First-principles data

| Crystal | Space group | System | Theory | Remark | Result |
|---|---|---|---|---|---|
| ZrGeSb | P4/nmm, No. 129 | r2SCAN structure | r2SCAN with spin–orbit coupling + Boltzmann transport with a constant mean free path | the same calculation in r2SCAN missed its lab check; a component's sign depends on the scattering that is assumed; so anisotropic that a polycrystal's value can lie far from the mean | ordinary RH (B ∥ a, B → 0, 295 K) 3.01 ×10⁻¹⁰ m³/C; low-field ordinary Hall coefficient RH at 295 K for B ∥ c 4.20 ×10⁻¹⁰ m³/C; ordinary Hall effect (OHE) coefficient averaged over orientations at 295 K (weak field, negative for electrons) 3.41 ×10⁻¹⁰ m³/C |
| H-transfer step from adsorbed CH3CH(CH2)OH to the Ir(111) surface, CH3CH(CH2)OH* → CH2CH(CH2)OH* + H* | - | - | optB88-vdW//rev-vdW-DF2 | the same calculation in rev-vdW-DF2 missed its lab check | forward barrier Ea,fwd, referenced to the adsorbed reactant 0.69 eV |
| organosilicate glass (SiCOH) with one methyl group to three Si (modelled as Si30C10O55H30) | - | one HCl molecule | transition-state theory on rev-vdW-DF2 on r2SCAN+rVV10 geometries | not checked against measurements; the glass is a bond-switching model; may hold only below about 10^5 Pa; uncertain by an order of magnitude or more; a real film may be far more permeable; in some cells one of the path's saddles is unconfirmed, so the barrier may be too low, or the top is approximate, as no saddle converged, or what the saddle joins is unconfirmed, or a lower path may be missing | decadic logarithm of the gas permeability coefficient in mol/(m s Pa), low-concentration limit, 25 °C, median of 5 model cells -22.8 |
| O vacancy in the vicinity of the a-In2O3/a-HfO2 interface | - | 2.4 Å into the amorphous In2O3 from interface 1, total charge +2, reaction: H in the O vacancy + H on a nearby anion → the vacancy + H2 | HSE06 + transition-state theory with a kT/h prefactor | one path at one site in one model; an end point may not be fully relaxed; may include a change elsewhere in the stack; the reactants have a lower arrangement; not checked against measurements | log10(k_forward [s⁻¹]), ZPE included, at 125 °C -3.3; log10(k_forward [s⁻¹]), ZPE included, at 400 °C 3.6 |
| an adlayer of CH3O on Al-terminated γ-TiAl(110) | - | 1.37 nm² cell | optB88-vdW//rev-vdW-DF2 | not checked against measurements; the surface itself rearranges; may be far too high, as forms that rebuild the surface were set aside | average formation energy ΔE_form per adsorbed species at 12.4 adsorbates/nm², with gaseous CH4, H2O and H2 as references 0.04 eV |
| (11-20) face of alpha-AlF3 | - | reaction Al* + 3 F* + CO(g) → Al vacancy + AlF3(CO)(g) at a top Al atom (originally bonded to 5 F), 1.39 nm² cell | HSE06-D3(BJ)//r2SCAN+rVV10 | not checked against measurements | overall reaction energy, normalized per atom removed 3.22 eV |
| monoclinic zirconium(IV) oxide | P21/c, No. 14 | Cu substitutional on Zr, charge -3 | DFT-r2SCAN | such values missed their lab check, which had only other elements | initial-state Zr 3d core-level shift ΔEB with respect to the perfect crystal for the atom at 4.1 Å from the defect centre -0.80 eV |
| O-precovered Rh(111) (9.9 × 10¹⁴ O cm⁻²): N2* → 2 N* | - | 1.01 nm² cell | r2SCAN+rVV10//rev-vdW-DF2 | not checked against measurements; the layer rearranges into a higher form than its reference, and a lower one may exist; the search may have missed a lower arrangement of the layer; the slab's lower magnetic state isn't used | reaction energy relative to isolated adsorbed species, without coadsorbate interactions 2.22 eV |
| gallium mononitride | - | Co substitutional on Ga, net spin 5 μB at charge +1 and 4 μB at charge 0 | DFT-HSE06 | - | (0/+1) CTL above the VBM 0.09 eV; (0/+1) CTL below the CBM 3.13 eV |
| C | Fd-3m | N on C's site next to Si on C's site, in its lowest form at each charge | DD-r2SCAN | - | relaxation volume in charge state +1 with the Fermi level at the valence band maximum 8.3 Å3; trace of the relaxation volume tensor for q = +1, EF at the CBM 9.2 Å3; change in formation energy per unit tensile biaxial strain in the (001) plane for charge state +1 with the Fermi level at the valence band maximum -434 meV/%; rate of change of the formation energy with uniaxial-stress tensile strain along [110], q = +1, Fermi energy at the valence band edge, lowest value over orientations -226 meV/%; strain coefficient of the formation energy (tension positive) for uniaxial loading along [110] with free lateral relaxation, most positive over orientations, charge +1, Fermi level at EV -204 meV/% |
| indium gallium zinc oxide | P2/m, No. 10 | Ga-on-Zn antisite defect next to an O interstitial, Ga and Zn ordered in rows, charge 0, spin 1/2, about C1 symmetry, nucleus: O with 2 Ga at 1.81 to 1.91 Å and 1 Zn at 2.13 Å, 2.09 Å from the atom with the most spin | r2SCAN on HSE06 geometries | this charge is never the stable one; in a test radical the isotropic part was over 25% off the all-electron value | isotropic hyperfine parameter a for ¹⁷O -101 MHz; ¹⁷O anisotropic HFCC A_aniso (A∥ = A_iso + 2A_aniso) -63.4 MHz |
| polar orthorhombic (Pca21) ZrO2 with Sr on 3.12% of the cation sites and compensating vacancies on 1.56% of the O sites | - | (001) film at +1% biaxial strain, one quasi-random Zr31SrO63 cell, uniform polarization reversal with oxygen crossing the cation planes, through Pbcm | HSE06 on r2SCAN+rVV10 geometries | - | theoretical band gap Eg (at the transition state) 4.67 eV |
| an isolated pair of neutral Nb and Cs atoms | - | lowest electronic state found, head-on collision, by centre-of-mass energy | scalar-relativistic r2SCAN | not checked against measurements | r_min at 1 eV 2.276 Å; r_min at 3 eV 2.109 Å; r_min at 10 eV 1.845 Å; r_min at 30 eV 1.574 Å; r_min at 100 eV 1.264 Å; r_min at 300 eV 0.980 Å |
| surface reaction CH2OH* → HCHO* + H* on the Ni-terminated δ-Ni2Si(100) surface (axes b < a < c) | - | - | harmonic transition-state theory on optB88-vdW//rev-vdW-DF2 | the same calculation in rev-vdW-DF2 missed its lab check on barriers | log10 of the forward rate coefficient in s⁻¹ at 200 °C 6.7; log10 of the forward rate coefficient in s⁻¹ at 300 °C 7.8; log10 of the forward rate coefficient in s⁻¹ at 400 °C 8.6; log10 of the reverse rate constant in s⁻¹ at 300 °C, per site at unit coverages 5.5 |
| solid In(CH2tBu)2(acac) (CH2tBu has SMILES CC(C)(C)[CH2-]) | - | molecular crystal, space group P-1, 2 formula units per primitive cell | PBE0-D4//rev-vdW-DF2 | the same calculation in rev-vdW-DF2 missed its lab check on differences between like compounds | magnitude of the static lattice energy (vibrations neglected) 106.6 kJ mol⁻¹; solid-to-gas enthalpy change at 298 K 101.7 kJ mol⁻¹; D4 dispersion contribution to the static sublimation energy 117.6 kJ mol⁻¹ |
| elemental silicon | P63/mmc, No. 194 | substitutional Sc on the Si site at the I3 (T2) (0001) stacking fault, charge -1, relative to its site in the bulk | HSE06 on r2SCAN geometries (VASP) | not checked against measurements; a lower structure may be missing | E_seg (hexagonal stacking, 1.2 Å from the fault midplane) 0.110 eV; segregation energy in a cubic-stacked layer 2.0 Å from the fault centre 0.135 eV |
| an extra Mo atom in amorphous La2O3 | - | charge +2, Fermi level at mid-gap, mean over cells' lowest sites | DFT-r2SCAN | not checked against measurements; a learned potential made the glass; charge or spin leaves the guest in some cells; the glass settled further in some cells | solution energy relative to bulk Mo 1.39 eV; insertion energy relative to an isolated Mo atom -4.22 eV |
| Al-doped polar orthorhombic ZrO2 (Pca2₁) with Al on 6.25% of cation sites and charge-compensating vacancies on 1.56% of O sites | - | (001) film at +1% biaxial strain, one quasi-random Zr30Al2O63 cell, uniform polarization reversal with oxygen crossing the cation planes, through Pbcm | HSE06 on r2SCAN+rVV10 geometries | not checked against measurements | switching barrier Eb 179.8 meV per formula unit |
| the reaction Cu(hfac)(vtms)(g) + 3 AlH3(N(CH3)3)(g) → CuAl2(s) + AlH2(hfac)(g) + vtms(g) + 3 N(CH3)3(g) + 7/2 H2(g) | - | hfac: hexafluoroacetylacetonate, vtms: vinyltrimethylsilane, SiC5H12 | optB88-vdW//rev-vdW-DF2 | this method missed its lab check, putting depositions too far uphill | ΔE_rxn (electronic) -0.98 eV; ΔG_rxn (200 °C, each gas at 1 bar) -4.00 eV; ΔG_rxn (300 °C, each gas at 1 bar) -4.58 eV; ΔG_rxn (400 °C, each gas at 1 bar) -5.16 eV |
| lithium nickel nitride Li5Ni3N3 | P-62m, No. 189 | - | RPBE + Boltzmann transport | the same calculation in r2SCAN missed its lab check | a-axis electron mean free path at 295 K, ρλ/ρph 37.5 nm; electron mean free path λ along c at 295 K, from the ρλ product and the phonon-limited resistivity 40.5 nm; electron mean free path along [100], weighted by contribution to the current, at 295 K 41.5 nm; electron mean free path along [001], weighted by contribution to the current, at 295 K 41.1 nm |
| β-Si3N4(10-10) with surface group densities of 4.5 nm⁻² for NH2 and 4.5 nm⁻² for NH | - | etch step (*N)3Si(NH2) + HF(g) + HF(g) → (*N)2SiF(NH2) + *NH + HF(g) (HF breaking the Si-N back bond, with a second HF as the proton's relay), 1.32 nm² cell | RPBE//r2SCAN+rVV10 | r2SCAN+rVV10 missed its lab check on barriers; a higher saddle may lie on the way; a lower path may exist; the saddle covers only a later part of the step | relative TS energy (separated reactants = 0) 0.72 eV |
| rutile TiO2 with 4 Te for Ti in 8 formula units | - | one quasi-random cell, stress-free, space group P1, the ideal rutile cell's axes a ≤ b, single domain at 0 K and fixed strain | r2SCAN+rVV10 with PBEsol's Born charges and ε∞ | this method missed its lab check; functionals give different forms of the rutile cell; the cell is polar, so this may be a frozen ferroelectric's response; undoped rutile TiO2 comes out much too soft | average static dielectric constant 36.7; static dielectric constant along a 40.0; total (electronic + ionic) dielectric constant along b 33.4; static permittivity εc 36.8 |
| HNEtMe adsorbed on bare α-Al2O3(0001) | - | coverage 0.73 per nm², intact | r2SCAN+rVV10 | - | closest bonding distance of adsorbate N to surface Al 1.97 Å; largest C-N bond length change, adsorbed minus free molecule 0.038 Å; largest C-H bond length change, adsorbed minus free molecule -0.014 Å |
| 4H-SiC | P63mc | vacancy of Si next to interstitial H, 4H polytype, charge -1, spin 1, on the hexagonal site of Si, about C3v symmetry, nucleus: Si with 4 C at 1.83 to 1.91 Å, 1.83 Å from the atom with the most spin, mean of 6 alike | PBEsol on HSE06 geometries | - | Voronoi atomic spin population ρ 0.013 electrons |